DFT results

When the (11-20) face of hexagonal holmium erbium tungsten boride (HoErWB₆) in P6mm is calculated with r²SCAN+rVV10, the surface formation energy is 2.49 J/m².
We ran r²SCAN+rVV10 on monoclinic LiSn₂O₃(OH)₃(110) surface in Cm and found that its surface formation energy is 1.12 J/m².
When tetragonal LiBaAgSnS₄(301) surface in I-4 is calculated with r²SCAN+rVV10, the surface formation energy is 0.69 J/m².
We ran DFT-r2SCAN on triclinic Mg₉In₁₄GeS₃₂(1-10) surface in P1 and found that its surface formation energy is 0.50 J/m².